N-site Se in beta-Si<sub>3</sub>N<sub>4</sub> (P6<sub>3</sub>/m) (N site type: 3 × Si at mean 1.74 Å, spin polarization 0 μB at q = -1 and 1 μB at q = -2, metastable minimum used for q = -1) was studied in HSE06 hybrid DFT (remark: it has rearranged away from the named sites; one charge is never the lowest (negative U)), where its (1-/2-) level relative to the valence band maximum equals 4.26 eV and its (1-/2-) level's depth below the conduction band minimum equals 1.51 eV.
Sc(CH3NC(CH3)NCH2) adsorbed on Al/Sc-terminated Al3Sc(111) precovered with 12.1 N per nm² (lateral cell area: 1.16 nm²) was studied in r2SCAN+rVV10//rev-vdW-DF2 (remark: the same calculation in rev-vdW-DF2 missed its lab check on clean surfaces; the surface itself rearranges; the layer rearranges into a lower form than its reference; the layer has a lower arrangement that the search missed; may include a further rebuilding of the surface; it binds differently on the clean surface), where its coverage-induced change in adsorption energy from the clean surface (positive if weaker) equals -3.01 eV.
F on O's site next to a vacancy of N in Si2N2O (Cmc21) (charge +1, spin 1/2, about C1 symmetry, nucleus: Si with 1 O at 1.62 Å and 3 N at 1.71 to 1.72 Å, 2.92 Å from the atom with the most spin) was studied in DD-PBE0 on HSE06 geometries (remark: this charge is never the stable one; the isotropic part lacks core polarization), where its ²⁹Si isotropic hyperfine coupling constant equals -19.5 MHz and its ²⁹Si dipolar hyperfine coupling T (A∥ = a<sub>iso</sub> + 2T) equals -1.81 MHz.
An O atom (bonded to 3 In and 1 Ga at 1.84 to 2.31 Å) in a-InGaZnO<sub>4</sub> obtained at a quenching rate of 270 K ps⁻¹ (no defects, quench #4) was studied in r2SCAN meta-GGA (remark: such values missed their lab check; a learned potential made the glass), where its NQCC C_Q for ¹⁷O equals 3.16 MHz and its quadrupole asymmetry parameter η equals 0.79.
the coincidence interface of RhAl(110) with O-terminated α-quartz SiO2(0001) (10:6 surface unit cells, twist angle 0°, in-plane strain in SiO<sub>2</sub> of 0.9% and -1.1%) was studied in DFT (PBEsol) (remark: not checked against measurements; an idealized interface; a lower structure may exist; the partner has distorted; the bare oxygen-rich face may have a lower form), where its W<sub>sep</sub> for cleavage within the RhAl, interfacial RhAl layer left on the interface equals 4.29 J/m².
An O atom (bonded to 3 In and 1 Zn at 1.93 to 2.27 Å) in amorphous In-Ga-Zn oxide (In:Ga:Zn = 2:2:1) (defect-free, quenched sample 3) was studied in HSE06 on r2SCAN geometries (remark: such values missed their lab check; a learned potential made the glass), where its NQCC C_Q for ¹⁷O equals 1.54 MHz.
Hf-site Na in monoclinic HfO<sub>2</sub> (charge -2, spin 1/2, about C1 symmetry, nucleus: Hf with 7 O at 2.04 to 2.26 Å, 4.01 Å from the atom with the most spin) was studied in r2SCAN on HSE06 geometries (remark: this charge is never the stable one; the isotropic part lacks core polarization), where its isotropic component of the ¹⁷⁷Hf hyperfine tensor equals 9.30 MHz and its ¹⁷⁷Hf anisotropic hyperfine parameter b (A∥ = a + 2b) equals 3.32 MHz.
an intermediate of the gas-phase silylation Ir(acac)(cod) + SiH4 → Ir(SiH3)(cod) + Hacac (singlet, whose only reacting bonds are the old Ir-O and the new Ir-Si; Hacac: acetylacetone (enol), acac: acetylacetonate, cod: 1,5-cyclooctadiene) was studied in ωB97X-D3(BJ), where its relative entropy at 298 K and 1 bar (vs. separated reactants) equals -148.5 J/(mol K), its d(Ir–H) of the additional bond between the reactants equals 1.61 Å, its MBO(Ir–H) for the additional bond between reactants 1 and 2 equals 0.82 and its net Hirshfeld charge on the first reactant moiety equals 0.17 e.
cleavage of adsorbed cyclo[CH(SiCl<sub>3</sub>)CHCHCHCH] into adsorbed cyclopentadienyl and adsorbed SiCl<sub>3</sub> on the Si-terminated CoSi<sub>2</sub>(111) surface was studied in harmonic transition-state theory on RPBE//rev-vdW-DF2 (remark: the reactant is unbound in this method, so this means little), where its log10 k<sub>f</sub>(200 °C) in s⁻¹ equals -6.8, its log10 k<sub>f</sub>(300 °C) in s⁻¹ equals -3.6 and its log10 k<sub>f</sub>(400 °C) in s⁻¹ equals -1.4.
Within HSE06 hybrid DFT, Si-site B paired with interstitial H in tetragonal HfSiO<sub>4</sub> (I4<sub>1</sub>/amd) (ground-state structure at each charge state q) (remark: the pair may not be bound; not checked against measurements) is found to have a relaxation volume ΔV<sub>rel</sub> of the -2 charge state, Fermi energy at the valence band edge of 3.4 Å³, a V<sub>rel</sub> (q = -2, E<sub>F</sub> = CBM) of -4.5 Å³, a formation energy shift per percent of tensile biaxial (001) strain, q = -2, at E<sub>F</sub> = E<sub>V</sub> of -11 meV/%, a minimum ∂E<sub>form</sub>/∂ε over orientations, uniaxial tension along [100] with lateral relaxation, charge state -2, Fermi level at E<sub>v</sub> of -36 meV/% and a maximum strain derivative of the defect formation energy over orientations, uniaxial tension along [100], charge state -2, Fermi level at the VBM of 25 meV/%.
The reaction [C6H4N3]* + HfCp(NMe2)3 → NMe2* + [C6H4N3]Hf(C5H5)(NMe2)2* (HfCp(NMe2)3 = (cyclopentadienyl)tris(dimethylamido)hafnium) at a full inhibitor layer of benzotriazole (bound by benzotriazole → C6H4N3* + ½ H2; 4.7 per nm²), less one molecule per cell, on Cu(111) (clean surface) (slab cell with a surface area of 1.48 nm²) was studied in rev-vdW-DF2//r2SCAN+rVV10 (remark: not checked against measurements; a surface atom is drawn up, over an unknown barrier), where its energy change of reaction from isolated reactants to adsorbed products equals 0.24 eV.
Within scalar-relativistic r2SCAN, an isolated system of one neutral lithium atom and one neutral fluorine atom (lowest electronic state found, relative to the separated-atom limit) (remark: not checked against measurements) is found to have an interatomic potential at 0.25 Å of 433.2 eV, an interatomic potential at 0.3 Å of 285.3 eV, an interatomic potential at 0.35 Å of 196.4 eV, an interatomic potential at 0.4 Å of 140.9 eV, an interatomic potential at 0.45 Å of 105.4 eV and an interatomic potential at 0.5 Å of 81.96 eV.
Te-site Sn in α-GeTe was studied in r2SCAN+rVV10 with HSE06 band edges + a hydrogenic model with r2SCAN's band mass (remark: spin-orbit coupling matters here, and is left out; this method missed its lab check), where its (0/1-) level relative to the valence band maximum equals 0.00 eV, its (0/1-) level's depth below the conduction band minimum equals 0.72 eV, its (1-/2-) level relative to the valence band maximum equals 0.00 eV and its (1-/2-) level's depth below the conduction band minimum equals 0.72 eV.
monolayer SnS<sub>2</sub> on monolayer ZrS<sub>2</sub> in antiparallel AbC AcB stacking (stacking written from the bottom layer up, anion sites capitalized, lattice mismatch fully accommodated by strain) was studied in DFT-LDA (remark: not checked against measurements), where its d<sub>int</sub> (distance between the layers' facing atomic planes) equals 2.774 Å, its Δφ (electrostatic potential in vacuum, above minus below) equals 58.3 mV, its in-plane rigid-layer mode frequency equals 21.5 cm-1 and its ω<sub>LBM</sub> (rigid layers) equals 40.9 cm-1.
Within r2SCAN+rVV10, a rearranged form of bare C54-TiSi2(001), after adsorbing 3.8 Cl per nm² (A = 1.57 nm² per surface cell) (remark: a rebuilt layer, which a real surface needn't reach; from a provisional projection) is found to have an ICOHP_avg of unbroken back bonds to Si and Ti (pre-modification, surface Ti that bonds to 1 added Cl) of -1.87 eV and an ICOHP averaged over the intact back bonds from surface Ti carrying 1 added Cl to its Si and Ti neighbors, after modification of -1.48 eV.
the Br⁻ + SbOBr⁺ ion-pair channel of gas-phase SbOBr<sub>2</sub> under electron impact was studied in ωB97M-V//ωB97X-D3(BJ) (remark: not checked against measurements), where its reaction threshold energy from thermochemistry at 0 K equals 7.68 eV.
The ligand transfer O* + SOCl2 → O-SOCl* + Cl*, which hands Cl to a top Y atom (originally bonded to 5 O) on (111)-oriented bixbyite Y<sub>2</sub>O<sub>3</sub> with a clean surface (A = 1.94 nm² per surface cell) was studied in transition-state theory on RPBE//r2SCAN+rVV10 (remark: not checked against measurements; a lower path may exist), where its log10(rate/s⁻¹) per free site, from the gas at 1 Torr and 350 °C equals -1.9, its log10 k (k in s⁻¹) at 150 °C, starting from the adsorbed state equals 5.6, its log10 k (k in s⁻¹) at 250 °C, starting from the adsorbed state equals 6.9 and its log10 k (k in s⁻¹) at 350 °C, starting from the adsorbed state equals 7.7.
an orthorhombic (Pca2_1) Hf<sub>0.5</sub>Zr<sub>0.5</sub>O<sub>2</sub>(001) ferroelectric capacitor with Ru(0001) electrodes at zero bias (t<sub>FE</sub> = 8 cation layers, ordered cations, hcp-Ru strained to the FE lattice, abrupt monodomain model, P vs. cubic fluorite) was studied in r2SCAN+rVV10 (remark: not checked against measurements), where its average out-of-plane polar cation–anion displacement in the bulk equals 0.29 Å.
Mg in place of one Si atom 2.5 Å below the Si-terminated tetragonal MoSi2(112) surface was studied in r2SCAN+rVV10 on rescaled rev-vdW-DF2 geometries (remark: the same calculation in rev-vdW-DF2 missed its lab check on pure metals), where its E<sub>sub</sub> (Mg replacing Si, solid Mg and Si as references) equals 1.40 eV and its segregation energy ΔE<sub>seg</sub> referenced to a like site 4.4 Å beneath the surface (negative values favour this site) equals -0.04 eV.
the gas-phase reaction Al(CH3CH(CH2)CH3)F2 → Al(CH3CH(CH2)CH3)F + F was studied in rev-vdW-DF2//PBE0-D3(BJ) (remark: not checked against measurements), where its ΔH<sub>r</sub>(T = 298 K) equals 659.3 kJ mol⁻¹.
wurtzite ZnO co-doped with Na (8.33% of cation sites) and Al (8.33% of cation sites) (cell and ions relaxed to zero stress, single Zn<sub>40</sub>Na<sub>4</sub>Al<sub>4</sub>O<sub>48</sub> SQS cell) was studied in DFT (PBEsol) (remark: not checked against measurements), where its √(C<sub>33</sub>^D/ρ) equals 6.17 km/s.
H adatom defect on a suspended 1T-ZrS<sub>2</sub> monolayer was studied in rev-vdW-DF2 (remark: depends on the cell's size; the same atoms are lower as another defect; such values missed their lab check), where its (0/1-) level relative to the valence band maximum equals 1.69 eV, its (0/1-) level's depth below the conduction band minimum equals -0.56 eV and its Fermi-level position of the 0/-1 charge-state transition, with the vacuum level as zero equals -4.90 eV.
An N atom (bonded to 2 Si at 1.75 to 1.78 Å and 1 Ga at 1.98 Å; 2.7 Å from the defect's centre; 1.3 Å into the amorphous Si3N4 from the interface at the Ga face (0001) of GaN) at an N vacancy (charge -1; 1.5 Å into the amorphous Si3N4 from the interface at the Ga face (0001) of GaN) in a stack of Si<sub>3</sub>N<sub>4</sub> on polar-face GaN was studied in PBEsol ΔSCF on HSE06 geometries (remark: atoms' shifts narrowly missed their lab check; one small model of the interface; a bond of the stack has broken), where its ΔBE (N 1s, same atom, with defect minus without) equals -2.05 eV, its initial-state N 1s binding energy shift relative to the same atom in the defect-free structure equals -1.67 eV and its contribution of final-state screening to the nitrogen 1s XPS shift compared with the same atom without the defect equals -0.38 eV.
an isolated system of one neutral magnesium atom and one neutral tungsten atom (lowest electronic state found, relative to the separated-atom limit) was studied in scalar-relativistic LDA (remark: not checked against measurements), where its interatomic potential at 0.25 Å equals 8422.1 eV, its interatomic potential at 0.3 Å equals 5346.4 eV, its interatomic potential at 0.35 Å equals 3560.4 eV, its interatomic potential at 0.4 Å equals 2471.9 eV, its interatomic potential at 0.45 Å equals 1765.9 eV and its interatomic potential at 0.5 Å equals 1281.4 eV.
layer of O adatoms on the (111) surface of Rh (lateral cell area: 1.01 nm²) was studied in harmonic free energies on RPBE//rev-vdW-DF2 (remark: rough, and ignores reactions), where its θ<sub>eq</sub> at 200 °C and 10 Pa O<sub>2</sub> equals 7.9 per nm², its θ<sub>eq</sub> at 300 °C and 10 Pa O<sub>2</sub> equals 7.9 per nm² and its θ<sub>eq</sub> at 400 °C and 10 Pa O<sub>2</sub> equals 7.9 per nm².
AlN(10-10), with one OH on each top Al and one H on each top N, after adsorbing 6.5 HF per nm² (A = 0.93 nm² per surface cell) was studied in r2SCAN+rVV10 (remark: a rebuilt layer, which a real surface needn't reach; from a provisional projection; the starting surface has a lower form), where its average ICOHP of uncleaved nitrogen–aluminum back bonds before the surface is modified (raised surface N with 1 added H attached) equals -5.42 eV and its mean ICOHP per surviving N–Al back bond on the modified surface (lifted surface N bonded to 1 of the added H atoms) equals -5.38 eV.
the reaction CH3CH(CH2)OH* → CH3C(CH2)OH* + H* on Ru(0001) was studied in harmonic transition-state theory on RPBE//rev-vdW-DF2, where its log10 k<sub>f</sub>(200 °C) in s⁻¹ equals 7.9, its log10 k<sub>f</sub>(300 °C) in s⁻¹ equals 8.7, its log10 k<sub>f</sub>(400 °C) in s⁻¹ equals 9.3 and its base-10 logarithm of the per-site reverse rate constant in s⁻¹ at 300 °C and unit coverages equals 6.1.
gas-phase abstraction from ReF<sub>6</sub> by atomic hydrogen to form ReF<sub>5</sub> and HF was studied in transition-state theory with Eckart tunneling on ωB97M-V//ωB97X-D3(BJ) (remark: not checked against measurements; strong spin-orbit coupling is left out), where its base-10 logarithm of the limiting high-pressure rate constant k<sub>∞</sub> in cm³ molecule⁻¹ s⁻¹ at 100 °C equals -13.8, its base-10 logarithm of the limiting high-pressure rate constant k<sub>∞</sub> in cm³ molecule⁻¹ s⁻¹ at 200 °C equals -13.0, its base-10 logarithm of the limiting high-pressure rate constant k<sub>∞</sub> in cm³ molecule⁻¹ s⁻¹ at 300 °C equals -12.5 and its base-10 logarithm of the limiting high-pressure rate constant k<sub>∞</sub> in cm³ molecule⁻¹ s⁻¹ at 400 °C equals -12.1.
Within RPBE on r2SCAN geometries, Mo-site Si in tetragonal Mo<sub>2</sub>N (I4<sub>1</sub>/amd) (remark: not checked against measurements; the host's order may not be its lowest; the perfect host can distort, which makes this less sure; the ideal crystal is unstable in this method; may not be converged with the cell's size) is found to have a heat of solution of silicon (references: bulk Si and bulk Mo) of 0.47 eV.
The etch step Cl2(g) → Cl (on 1 Mg) + Cl (on 1 O) (Cl2 breaking its Cl-Cl bond) on bare (100) surface of MgO (1.41 nm² slab model) was studied in HSE06-D3(BJ)//r2SCAN+rVV10, where its calculated band gap of the thin slab before the reaction step, including surface states equals 4.87 eV, its energy of the highest occupied state of the initial slab, referenced to vacuum equals -6.11 eV, its position of the slab's lowest empty level prior to reaction, with the vacuum level set to zero equals -1.24 eV, its calculated E<sub>gap</sub> (thin slab, incl. surface states, TS) equals 2.54 eV and its calculated energy gap E<sub>g</sub> of the thin slab with its surface states after reaction, before product desorption equals 2.57 eV.
AlCpCl adsorbed on Al/Rh-terminated RhAl(110) was studied in rev-vdW-DF2 (remark: some starts fell apart, so it may be short-lived), where its nearest-neighbour Al_ads–Rh_surf distance equals 2.50 Å, its shortest Al(adsorbate)–Al(surface) bond length equals 2.58 Å, its nearest-neighbour C_ads–Rh_surf distance equals 2.26 Å, its nearest-neighbour C_ads–Al_surf distance equals 2.32 Å, its longest intra-adsorbate C-C bond length equals 1.51 Å and its d(Al–C) in the adsorbate equals 2.22 Å.
Within r2SCAN+rVV10, a free-standing (110) film of 6 cation layers cut from tetragonal (P42/nmc) Hf0.5Zr0.5O2 (indexed on a 3.6 × 3.6 × 5.2 Å cell, Hf and Zr in alternate planes, with 2 × (O replaced by NH) on each face per 26 Å² cell) (remark: not checked against measurements; it may have no barrier to the lower form; only metastable) is found to have a Δd_1,2/d<sub>bulk</sub> (cation layers counted from the surface, average of both surfaces) of -4.2 %, a Δd_2,3/d<sub>bulk</sub> (cation layers counted from the surface, average of both surfaces) of 1.2 % and a Δd_3,4/d<sub>bulk</sub> (cation layers counted from the surface, average of both surfaces) of 0.5 %.